{"compound": "Na2NbSbO6", "space_group": "R3", "method": "r2SCAN meta-GGA", "remark": "doubtful: it includes the strain energy of another functional's geometry", "formation energy [eV atom⁻¹]": -2.21}
{"compound": "ordered W0.5Mo0.5Te2", "space_group": "P-3m1, No. 164", "system": "Fe atom occupying a Mo lattice site (FeMo), 1 out of 6", "method": "rev-vdW-DF2", "remark": "doubtful: the moment doesn't fit the electron count, so bands are partly filled on this k-mesh", "total spin moment m_s of the cell [μB]": 1.129, "largest local spin magnetic moment μ_spin [μB]": 1.014}
{"compound": "ordered LiCl0.5Br0.5 (110)", "space_group": "P4/mmm, No. 123", "system": "film thickness 5.3 Å", "method": "PBE+D3(BJ)", "specific surface energy [J/m2]": 0.25}
{"compound": "dicalcium germanide (010)", "space_group": "Pnma, No. 62", "system": "film thickness 9.6 Å", "method": "r2SCAN meta-GGA", "average nearest-neighbour interatomic distance [Å]": 2.946, "extent of the slab's atomic coordinates along the surface normal [Å]": 7.953, "separation of the closest pair of atoms [Å]": 2.888}
{"compound": "SiSn", "space_group": "P63mc", "method": "MS2", "remark": "doubtful: it includes the strain energy of another functional's geometry", "formation energy [eV atom⁻¹]": 0.21}
{"compound": "Pb3CdS4 (lead cadmium sulfide)", "space_group": "R-3m, No. 166", "system": "(11-20)-oriented surface, film thickness 10.2 Å", "method": "HSE06 hybrid DFT", "calculated minimum direct band gap [eV]": 1.207}
{"compound": "titanium diantimonide", "space_group": "I4/mcm, No. 140", "method": "WC", "density of states within about 0.4 eV of the Fermi energy [states/eV per atom]": 0.443}
{"compound": "Nb2Mo2SSe7", "space_group": "P3m1, No. 156", "method": "DFT (PBE)", "density of states within about 0.4 eV of the Fermi energy [states/eV per atom]": 0.381}
{"compound": "Ta2NbC3 (tantalum niobium carbide)", "space_group": "P-3m1, No. 164", "system": "W atom occupying a Nb lattice site (WNb), 1 out of 4", "method": "r2SCAN meta-GGA", "density of states within about 0.4 eV of the Fermi energy [states/eV per atom]": 0.307}
{"compound": "zincblende zinc monoxide", "system": "N atom occupying an O lattice site (NO), 12.5% N substitution", "method": "r2SCAN meta-GGA", "cell parameter a [Å]": 4.560, "average distance from the impurity site to the 4 nearest atoms [Å]": 1.932, "per-atom volume change ΔV/V_0 [%]": -0.261}
{"compound": "titanium", "system": "thin (11-20)-oriented layer, slab thickness of about 9 Å", "method": "DFT (PBEsol)", "E_vac − E_F [eV]": 3.30}
{"compound": "InGa2P2As", "space_group": "Cm, No. 8", "method": "r2SCAN meta-GGA", "cell parameter a [Å]": 13.27, "cell parameter along the b axis [Å]": 4.003, "lattice parameter c [Å]": 5.686, "theoretical density [g/cc]": 4.755, "average nearest-neighbour interatomic distance [Å]": 2.405, "β angle of the conventional unit cell [degrees]": 115.2}
{"compound": "Al3SbAs2 (11-20)", "space_group": "P3m1, No. 156", "system": "film thickness 6.3 Å", "method": "DFT (PBE)", "conduction band minimum below the vacuum level [eV]": 4.96}
{"compound": "BaPbSn2O6", "space_group": "I-42m", "system": "(100) surface, 8.8 Å film", "method": "DFT (PBEsol)", "remark": "doubtful: it includes the strain energy of another functional's geometry", "specific surface energy [J/m2]": 1.16}
{"compound": "KNaLi2Te2 (potassium sodium lithium telluride)", "space_group": "Pmma, No. 51", "system": "neutral Te-site vacancy (VTe) (site 1 of 2), supercell of 24 atoms", "method": "DFT (PBEsol)", "average outward movement of the atoms coordinating the defect site [Å]": 0.009, "maximum atomic displacement in the host lattice [Å]": 0.114}
{"compound": "HfSnS4 (hafnium tin sulfide)", "space_group": "Imma, No. 74", "system": "(110)-oriented surface, film thickness 5.2 Å", "method": "DFT-LDA", "remark": "doubtful: it includes the strain energy of another functional's geometry", "specific surface energy [J/m2]": 0.59}
{"compound": "CdMgTe2", "space_group": "P3m1", "system": "(11-20) surface, 4.6 Å film", "method": "r2SCAN meta-GGA", "remark": "doubtful: it includes the strain energy of another functional's geometry", "specific surface energy [J/m2]": 0.27}
{"compound": "ordered Ge0.5Si0.5O2 (100)", "space_group": "Cmmm, No. 65", "system": "film thickness 15.3 Å", "method": "WC", "IP [eV]": 7.93}
{"compound": "AlBN2", "space_group": "Amm2, No. 38", "method": "r2SCAN+rVV10", "mean Al–neighbor distance (3 nearest neighbors) [Å]": 1.777}
{"compound": "CuSnO2", "space_group": "P4mm", "system": "sheet, 2 layers", "method": "RPBE+D3", "E_vac − E_F [eV]": 4.98}
{"compound": "WC-type niobium(III) nitride (11-20)", "system": "film thickness 5.9 Å", "method": "SevenNet-0 (machine-learned potential)", "specific surface energy [J/m2]": 2.14}
{"compound": "WSSe", "space_group": "P-3m1, No. 164", "system": "atomically thin sheet, 2 ML", "method": "HSEsol", "IP [eV]": 6.09}
{"compound": "Cr5P4I4", "space_group": "P3m1", "system": "Te substituting for I (3-fold site), 1 in 8", "method": "DFT-LDA", "remark": "doubtful: it includes the strain energy of another functional's geometry", "substitution energy E_sub [eV]": 0.81}
{"compound": "ε-HfH2", "space_group": "I4/mmm", "system": "neutral N interstitial, 24-atom cell", "method": "DFT (PBE)", "density of states within about 0.4 eV of the Fermi energy [states/eV per atom]": 0.260}
{"compound": "ordered Ge1.5Si1.5N4", "space_group": "C2, No. 5", "system": "Al atom occupying a Si lattice site (AlSi) (site 2 of 2), 1 out of 6", "method": "r2SCAN meta-GGA", "cell parameter a [Å]": 9.413, "cell parameter along the b axis [Å]": 6.646, "lattice parameter c [Å]": 6.641, "average distance from the impurity site to the 4 nearest atoms [Å]": 1.853, "per-atom volume change ΔV/V_0 [%]": 1.577}
{"compound": "Pd2Au3Ag", "space_group": "C2/m", "system": "(100) surface, 6.9 Å film", "method": "DFT (PBEsol)", "remark": "doubtful", "density of states within about 0.2 eV of the Fermi energy [states/eV per atom]": 0.474}
{"compound": "2H-aluminium nitride", "method": "DFT (PBEsol)", "remark": "doubtful: it includes the strain energy of another functional's geometry", "formation energy [eV atom⁻¹]": -1.52, "experiment": "formation enthalpy -318 kJ/mol (hexagonal, 298.15 K)"}
{"compound": "TiSnSe3S", "system": "sheet", "method": "PET-MAD-S 1.6 (machine-learned potential)", "formation energy [eV atom⁻¹]": -0.85}
{"compound": "PtNiO4", "space_group": "C2/m", "method": "vdW-DF-C09", "remark": "doubtful: it includes the strain energy of another functional's geometry", "formation energy [eV atom⁻¹]": -0.76}
{"compound": "NaLiLa2Ti4O12", "space_group": "I4/mmm, No. 139", "method": "HSE03", "calculated band gap [eV]": 3.25}
{"compound": "W2GeSi3", "space_group": "Amm2", "system": "(010) surface, 9.1 Å film", "method": "DFT-LDA", "remark": "doubtful: it includes the strain energy of another functional's geometry", "specific surface energy [J/m2]": 2.42}
{"compound": "In2Ga6Se5S3", "space_group": "P3m1, No. 156", "system": "neutral antisite In on the S sublattice (InS) (site 2 of 3), supercell of 48 atoms", "method": "PBEsol+D3", "total spin moment m_s of the cell [μB]": 0.979, "largest local spin magnetic moment μ_spin [μB]": 0.251}